Simulation summary

According to vdW-DF3-opt2, Cd$_2$SnS$_3$ (C2/m) (C2/m atomic arrangement) (remark: doubtful: it includes the strain energy of another functional's geometry) has an energy relative to the ordered Immm structure of -10.16 meV/atom. At the DFT-LDA level, Ca$_2$CdO$_3$ (C2/c) (remark: doubtful: it includes the strain energy of another functional's geometry) shows an energy relative to the ordered Immm structure of 0.321 meV/atom. At the SOGGA11 level, Li$_2$RuO$_3$ (C2/m) (C2 ordered phase, 50% dissimilar pairs) (remark: doubtful: it includes the strain energy of another functional's geometry) shows an energy relative to the ordered Immm structure of -37.97 meV/atom. At the CAM-B3LYP level, MgSn$_2$Se$_3$ (C2/m) (Imm2 atomic arrangement) (remark: doubtful: it includes the strain energy of another functional's geometry) shows an energy relative to the ordered Immm structure of 0.019 meV/atom. According to mBEEF, AgGe$_2$Te$_3$ (C2/m) (C2/m atomic arrangement) (remark: doubtful: it includes the strain energy of another functional's geometry) has an energy relative to the ordered Immm structure of 0.201 meV/atom. According to SevenNet-0 (machine-learned potential), La$_6$HfSc$_2$ (C2/m) (C2/m ordered phase, 33% dissimilar pairs) has an energy relative to the ordered Immm structure of -1.103 meV/atom. At the HSEsol level, Sr$_2$CaMgCl$_8$ (Cmmm) (remark: doubtful: it includes the strain energy of another functional's geometry) shows an energy relative to the ordered Immm structure of -1.821 meV/atom. At the vdW-DF-cx level, ordered HfSn$_{0.5}$Ge$_{0.5}$O$_4$ (Imm2) (remark: doubtful: it includes the strain energy of another functional's geometry) shows an energy relative to the ordered Immm structure of 30.05 meV/atom. At the optPBE-vdW level, MgNi$_2$O$_3$ (C2/c) (remark: not the ground state; doubtful: it includes the strain energy of another functional's geometry) shows an energy relative to the ordered Immm structure of 1.074 meV/atom. At the HSE06 hybrid DFT level, Ba6Au3Sb2As (C2/c) shows an energy relative to the ordered Immm structure of -0.058 meV/atom. At the TPSS level, Ba$_2$SrCaP$_2$O (Cmme) (remark: doubtful: it includes the strain energy of another functional's geometry) shows an energy relative to the ordered Immm structure of -7.697 meV/atom. At the CAM-B3LYP level, NaIn$_2$Br$_3$ (Immm) (Imm2 atomic arrangement) (remark: doubtful: it includes the strain energy of another functional's geometry) shows an energy relative to the ordered Immm structure of 0.081 meV/atom.